DFT results

Within r2SCAN, missing oxygen atom in an amorphous InGaZnO$_4$ network quenched at 3 K/ps (168-atom sample no. 8) (remark: a learned potential made the glass; not checked against measurements) is found to have a mean ΔE over all O sites (local relaxation only, reference: most stable form found), charge +2 of 1.63 eV and a standard deviation of the energy over all O sites at charge +2, each only locally relaxed of 0.63 eV.